Relaxed structures from a DFT study of interstitial H in amorphous InGaZnO4 of low density (5.53 g/cm³)

They can include metastable forms and reference structures, such as a clean host or a free molecule. Learned potentials proposed many of the starting structures, and made any amorphous part.

A periodic cell (Ga24HIn24O96Zn24, charge -1), relaxed in HSE06:
169
Lattice="13.0894 0 0 0 13.0894 0 0 0 13.0894" pbc="T T T"
In 1.246 0.254 0.091
Ga 9.48 2.489 0.108
O 7.735 2.072 0.179
O 6.436 4.9 0.168
Ga 4.264 0.656 0.252
O 9.574 4.351 0.297
O 9.745 6.972 0.258
O 7.825 9.658 0.289
O 11.585 11.986 0.342
O 4.722 2.426 0.438
O 1.619 3.287 0.388
In 9.72 10.826 0.378
Ga 6.39 3.126 0.569
In 13.021 10.324 0.577
Zn 6.075 10.912 0.698
Zn 11.46 7.635 0.89
O 5.533 7.806 0.919
O 12.986 6.181 1.009
O 4.276 10.168 0.958
O 1.392 8.876 1.395
O 10.47 1.883 1.53
Ga 5.823 6.094 1.496
O 11.222 9.509 1.549
Zn 2.681 11 1.537
O 3.036 13.074 1.459
O 0.143 1.038 1.646
Zn 7.261 8.511 1.858
Ga 1.037 2.593 2.007
In 9.344 5.693 1.985
O 9.249 12.05 2.014
O 0.858 11.471 2.064
In 11.24 0.036 2.178
O 4.294 5.38 2.183
O 7.504 6.594 2.254
O 6.562 10.319 2.535
Zn 4.66 9.172 2.598
H 6.08 2.154 2.693
O 12.789 3.704 2.68
O 6.07 3.143 2.757
Zn 3.92 3.628 2.848
Ga 11.095 2.912 2.926
O 11.042 6.85 2.943
In 12.965 5.751 3.048
O 2.497 2.372 3.098
Ga 8.062 11.257 3.137
Zn 1.636 8.683 3.302
Zn 2.784 0.481 3.431
O 9.975 4.261 3.392
O 3.036 10.04 3.418
Ga 5.811 0.138 3.47
In 11.143 9.735 3.604
O 1.574 6.777 3.748
O 9.032 9.786 3.657
O 11.675 11.749 3.725
Zn 3.475 6.278 3.755
Ga 0.402 11.491 3.796
O 4.762 7.738 3.877
O 11.302 1.414 3.985
O 0.236 9.697 4.443
O 7.321 12.282 4.506
O 4.302 12.762 4.478
Ga 6.51 3.29 4.63
O 3.682 4.416 4.74
O 1.619 12.446 4.723
Ga 10.939 6.764 4.846
O 8.217 2.631 4.904
O 12.458 5.77 5.136
O 7.413 7.827 5.145
O 5.871 1.667 5.209
In 3.517 10.918 5.195
O 10.656 8.537 5.292
Ga 8.812 8.953 5.288
Ga 5.635 8.225 5.386
O 6.332 4.845 5.489
O 9.41 6.062 5.488
In 9.459 4.064 5.582
In 7.891 0.784 5.774
Ga 11.3 1.323 5.808
O 5.324 9.988 5.771
Zn 1.201 6.419 5.861
Zn 2.609 3.441 6.052
O 11.11 3.139 6.24
Ga 4.578 5.356 6.164
O 3.089 6.605 6.221
Zn 6.81 11.08 6.241
Ga 0.655 9.662 6.325
O 2.672 1.622 6.448
O 9.788 0.487 6.488
In 4.534 0.767 6.526
In 7.567 6.258 6.611
O 2.463 9.713 6.577
O 8.382 10.093 6.611
O 5.532 6.948 6.809
O 0.237 7.949 6.79
In 1.369 13.045 6.756
O 12.752 1.092 6.865
O 3.401 12.154 7.038
O 1.266 4.536 7.087
O 12.989 11.177 7.066
O 6.514 12.847 7.096
In 12.403 4.141 7.408
O 4.143 4.205 7.547
O 8.535 4.543 7.632
Zn 3.789 7.507 7.771
O 11.496 5.907 8.066
O 8.49 7.362 8.102
Ga 12.147 7.629 8.095
Zn 8.876 9.244 8.287
Zn 9.53 0.305 8.435
In 3.342 10.624 8.405
In 11.478 11.174 8.497
Zn 2.504 4.649 8.635
O 10.987 9.01 8.572
O 4.937 1.377 8.716
O 4.611 9.021 8.695
O 8.028 1.479 8.803
O 9.377 11.332 8.783
O 1.374 0.149 8.946
Ga 6.532 0.434 8.861
Zn 12.784 1.216 8.916
In 9.587 5.921 8.999
O 12.243 3.053 9.217
Zn 4.873 3.415 9.19
Zn 8.021 3.4 9.228
O 11.231 0.116 9.305
O 2.799 6.541 9.28
O 1.71 10.024 9.467
O 13.052 7.618 9.742
In 3.045 1.065 9.844
O 2.984 3.149 9.915
Zn 1.811 8.212 9.956
O 6.576 12.137 10.047
O 6.418 4.047 10.102
Ga 5.772 8.673 10.077
O 7.589 9.155 10.095
O 3.634 12.068 10.062
O 9.578 4.228 10.321
O 12.166 10.899 10.472
In 8.371 11.092 10.57
In 1.067 11.666 10.553
Ga 11.159 3.264 10.676
Zn 12.642 6.035 10.733
O 10.561 6.801 10.722
In 11.521 8.865 10.736
O 5.331 7.019 10.784
Ga 3.371 6.296 11.056
Ga 5.087 11.68 11.091
O 0.159 0.39 11.382
Ga 6.173 5.398 11.375
O 7.954 6.229 11.377
O 5.297 9.893 11.4
In 11.22 12.956 11.484
O 9.821 9.613 11.633
O 10.523 1.917 11.734
O 11.911 4.582 11.721
O 4.237 4.872 11.72
O 1.388 5.839 11.68
O 2.87 7.98 11.77
O 9.279 12.27 11.931
O 2.99 1.095 11.989
Ga 9.69 5.543 11.955
In 8.385 8.152 11.978
Zn 3.214 3.268 12.239
O 12.62 8.544 12.476
O 1.484 11.311 12.568
Zn 4.367 8.756 12.737
O 5.436 12.464 12.722
Zn 0.358 4.571 12.916
In 1.267 7.445 13.063

A periodic cell (Ga24HIn24O96Zn24, charge -1), relaxed in r2SCAN:
169
Lattice="13.0894 0 0 0 13.0894 0 0 0 13.0894" pbc="T T T"
In 1.06 0.704 0.045
Ga 4.02 0.941 0.047
Ga 9.49 2.493 0.024
O 7.697 2.402 0.141
In 1.46 7.163 0.12
O 8.003 9.466 0.182
O 9.83 4.32 0.253
O 9.797 6.905 0.285
O 11.6 11.957 0.331
O 4.612 2.631 0.442
In 9.735 10.748 0.372
In 12.978 10.356 0.502
O 1.185 2.848 0.653
O 5.198 7.825 0.816
O 4.315 10.473 0.881
Zn 11.503 7.513 0.973
Zn 5.737 11.798 0.961
O 12.964 6.008 1.069
Zn 2.656 11.332 1.125
Ga 6.309 2.33 1.24
O 2.839 0.214 1.317
O 10.481 1.801 1.419
Zn 7.037 8.424 1.414
H 7.201 11.489 1.419
O 2.237 8.378 1.469
O 11.315 9.396 1.635
O 3.979 5.168 1.724
O 5.792 0.624 1.84
In 9.197 5.597 1.939
Ga 5.439 6.269 1.876
O 7.289 6.437 1.86
O 0.146 0.675 2.04
Zn 4.078 8.928 2.134
O 9.373 11.869 2.058
O 1.092 10.766 2.17
In 11.16 13.025 2.23
Ga 0.78 2.389 2.398
O 5.981 3.319 2.796
Zn 3.931 3.562 2.882
O 6.592 9.61 2.919
Ga 7.885 11.092 2.942
Ga 10.764 2.794 2.953
O 12.518 3.521 2.975
O 10.903 6.642 2.988
In 12.812 5.585 3.143
Zn 2.695 0.445 3.319
O 9.516 4.044 3.349
Zn 1.499 8.628 3.251
O 2.359 2.374 3.377
O 4.995 7.152 3.512
Ga 5.69 0.247 3.6
In 11.09 9.736 3.681
O 1.358 6.678 3.82
O 3.224 9.315 3.785
Ga 0.464 11.352 3.765
O 11.787 11.692 3.76
O 4.189 12.378 3.809
O 10.892 1.258 3.972
Zn 3.268 6.362 3.977
O 9.075 10.146 4.004
O 7.195 12.397 4.121
Ga 6.005 8.526 4.291
Ga 6.402 3.127 4.571
O 3.718 4.473 4.623
O 0.263 9.586 4.55
O 1.695 12.298 4.678
O 5.388 1.57 4.907
Ga 10.765 6.668 4.901
O 7.498 7.803 5.052
In 3.562 10.846 5.054
O 7.956 2.259 5.155
O 12.284 5.664 5.263
O 10.578 8.459 5.33
Ga 8.767 9.05 5.422
O 6.417 4.664 5.528
O 9.277 5.88 5.488
In 9.153 3.865 5.627
O 5.287 9.649 5.604
In 8.042 0.256 5.725
Zn 2.61 3.325 5.74
Ga 11.232 1.204 5.764
Zn 1.201 6.356 5.885
O 3.167 6.671 5.995
O 10.944 3.014 6.123
Ga 4.661 5.345 6.142
Ga 0.792 9.543 6.378
O 9.892 0.161 6.52
O 2.626 1.584 6.463
In 7.496 6.299 6.601
In 4.534 0.85 6.663
O 12.758 1.032 6.711
Zn 4.216 8.19 6.677
O 2.636 9.609 6.655
In 1.375 12.963 6.693
O 1.258 4.495 6.813
O 8.222 10.057 6.819
O 3.514 12.114 6.843
O 0.408 7.851 6.943
O 5.535 6.757 7.009
Zn 6.401 10.529 6.975
O 6.487 12.68 7.049
In 12.325 4.159 7.086
O 0.087 11.083 7.132
O 4.116 4.028 7.302
O 8.595 4.473 7.664
O 11.556 5.856 8.053
O 8.562 7.358 8.066
Ga 12.293 7.506 8.232
Zn 2.5 4.547 8.345
O 5.172 9.589 8.299
Zn 9.052 9.195 8.376
In 3.388 10.715 8.396
Zn 9.617 0.146 8.462
In 11.661 11.052 8.608
O 5.058 1.382 8.675
O 11.158 8.919 8.655
Ga 6.622 0.375 8.797
Zn 12.765 1.223 8.759
O 8.153 1.36 8.815
O 1.358 0.157 8.884
In 9.667 5.88 8.92
O 9.527 11.208 8.856
O 12.172 3.029 8.959
Zn 4.915 3.44 8.989
Zn 8.143 3.284 9.146
O 11.336 0.012 9.287
O 2.389 6.149 9.548
O 1.855 10.033 9.54
O 3.062 3.242 9.679
In 2.987 1.215 9.784
O 6.504 4.114 9.752
Ga 5.867 8.822 9.844
O 0.04 7.396 9.934
O 3.616 12.198 9.937
Zn 1.802 8.226 9.981
O 6.626 12.07 9.978
O 7.686 9.142 10.117
O 5.336 7.099 10.224
O 9.674 4.268 10.358
Zn 0.737 5.536 10.524
Ga 11.315 3.321 10.562
O 12.374 10.779 10.573
In 8.429 11.074 10.612
In 1.176 11.773 10.592
O 10.249 6.935 10.745
Ga 6.291 5.546 10.859
In 11.697 8.693 10.872
Ga 3.616 6.343 10.954
Ga 5.064 11.757 10.977
O 5.116 9.927 11.145
O 0.077 0.472 11.338
O 12.445 4.535 11.378
In 11.189 12.975 11.478
O 10.571 1.986 11.637
O 7.828 6.126 11.624
O 10.03 9.669 11.613
O 2.873 7.922 11.656
O 2.745 1.087 11.828
O 4.729 5.159 11.777
In 8.625 8.086 11.839
Ga 9.648 5.507 11.937
O 9.26 12.314 11.973
O 1.999 5.363 12.248
O 5.219 12.786 12.453
Zn 4.258 9 12.602
O 1.439 11.456 12.642
O 12.851 8.44 12.667
Zn 3.576 4.251 13.071
Zn 0.284 4.353 13.056

A periodic cell (Ga24HIn24O96Zn24, charge -1), relaxed in HSE06:
169
Lattice="13.0894 0 0 0 13.0894 0 0 0 13.0894" pbc="T T T"
In 1.052 0.701 0.035
Ga 4.003 0.925 0.035
Ga 9.473 2.493 0.033
In 1.45 7.177 0.135
O 7.688 2.363 0.158
O 9.782 4.321 0.246
O 8.025 9.445 0.189
O 9.791 6.892 0.278
O 11.57 11.954 0.318
O 4.613 2.606 0.422
In 9.709 10.762 0.355
In 12.94 10.366 0.502
O 1.168 2.83 0.626
O 5.221 7.829 0.815
O 4.298 10.468 0.89
Zn 11.491 7.508 0.983
Zn 5.722 11.794 0.967
O 12.97 6.016 1.083
Zn 2.626 11.314 1.099
Ga 6.292 2.298 1.241
O 2.829 0.192 1.306
O 10.469 1.8 1.422
Zn 7.051 8.428 1.434
H 7.207 11.476 1.409
O 2.255 8.324 1.507
O 11.302 9.393 1.637
O 4.023 5.154 1.731
O 5.77 0.603 1.855
In 9.195 5.589 1.933
Ga 5.45 6.287 1.881
O 7.298 6.433 1.886
O 0.132 0.678 2.006
O 9.379 11.865 2.05
Zn 4.074 8.92 2.141
O 1.066 10.742 2.155
In 11.157 13.028 2.221
Ga 0.781 2.383 2.371
O 5.976 3.269 2.81
Ga 10.782 2.796 2.944
O 12.531 3.527 2.946
Zn 3.934 3.556 2.901
O 6.605 9.622 2.932
Ga 7.889 11.114 2.947
O 10.902 6.62 2.971
In 12.809 5.581 3.148
Zn 2.685 0.437 3.314
O 2.359 2.362 3.333
O 9.545 4.05 3.342
Zn 1.505 8.615 3.275
O 4.977 7.186 3.499
Ga 5.695 0.26 3.617
In 11.065 9.761 3.663
O 11.795 11.688 3.732
O 1.351 6.66 3.834
O 3.21 9.363 3.781
Ga 0.467 11.327 3.76
O 4.189 12.429 3.898
O 10.932 1.265 3.961
Zn 3.267 6.345 3.98
O 9.07 10.18 4.02
O 7.214 12.43 4.114
Ga 6.007 8.536 4.293
Ga 6.422 3.139 4.579
O 3.713 4.467 4.637
O 0.264 9.587 4.564
O 1.675 12.29 4.679
Ga 10.759 6.667 4.876
O 5.457 1.563 4.956
O 7.498 7.804 5.04
O 7.99 2.297 5.146
In 3.557 10.851 5.071
O 12.269 5.667 5.257
O 10.568 8.458 5.279
Ga 8.765 9.049 5.405
O 6.405 4.674 5.53
O 9.274 5.881 5.478
In 9.2 3.875 5.628
O 5.282 9.651 5.603
In 8.021 0.308 5.72
Ga 11.24 1.207 5.754
Zn 2.624 3.347 5.81
Zn 1.199 6.359 5.893
O 3.172 6.675 5.99
O 10.983 3.021 6.112
Ga 4.661 5.357 6.146
O 2.633 1.57 6.446
Ga 0.793 9.547 6.386
O 9.872 0.196 6.494
In 7.499 6.299 6.583
In 4.527 0.824 6.65
O 12.746 0.994 6.721
Zn 4.215 8.194 6.677
O 2.635 9.617 6.675
In 1.373 12.962 6.693
O 1.246 4.504 6.848
O 8.218 10.003 6.828
O 3.496 12.111 6.846
O 5.547 6.766 6.994
O 0.403 7.857 6.951
Zn 6.41 10.523 6.972
O 6.504 12.67 7.04
In 12.326 4.165 7.111
O 0.082 11.072 7.154
O 4.101 4.057 7.312
O 8.628 4.46 7.652
O 11.566 5.855 8.073
O 8.547 7.315 8.074
Ga 12.298 7.508 8.241
O 5.174 9.605 8.309
Zn 9.627 0.142 8.434
Zn 2.506 4.557 8.382
Zn 9.055 9.152 8.372
In 3.4 10.729 8.403
O 5.078 1.382 8.633
In 11.651 11.036 8.609
O 11.148 8.903 8.654
Ga 6.631 0.372 8.78
Zn 12.749 1.205 8.76
O 8.158 1.357 8.797
O 9.534 11.203 8.827
O 1.361 0.148 8.895
In 9.674 5.867 8.917
O 12.156 3.018 8.964
Zn 4.919 3.416 8.978
Zn 8.136 3.284 9.128
O 11.326 13.083 9.303
O 2.384 6.146 9.573
O 1.898 10.073 9.581
O 3.073 3.201 9.669
O 6.503 4.131 9.732
In 2.993 1.19 9.782
Ga 5.872 8.834 9.845
O 0.042 7.419 9.943
O 3.693 12.227 9.892
Zn 1.783 8.275 10.04
O 6.661 12.087 9.979
O 7.692 9.144 10.116
O 5.327 7.116 10.223
O 9.676 4.278 10.359
O 12.377 10.735 10.544
Ga 11.313 3.331 10.569
Zn 0.733 5.563 10.552
In 8.451 11.069 10.575
In 1.129 11.774 10.594
O 10.239 6.936 10.742
Ga 6.285 5.562 10.836
In 11.683 8.684 10.879
Ga 3.61 6.362 10.962
Ga 5.099 11.769 10.966
O 5.138 9.942 11.147
O 0.049 0.452 11.349
O 12.452 4.529 11.38
In 11.159 13.007 11.485
O 10.56 2 11.645
O 7.814 6.144 11.615
O 10.026 9.669 11.608
O 2.875 7.933 11.675
O 2.73 1.045 11.816
O 4.729 5.171 11.757
In 8.63 8.089 11.836
Ga 9.62 5.511 11.932
O 9.253 12.301 11.947
O 1.999 5.391 12.27
O 5.214 12.78 12.454
Zn 4.286 9.008 12.604
O 1.399 11.447 12.633
O 12.848 8.45 12.671
Zn 3.62 4.265 13.074
Zn 0.294 4.365 13.061
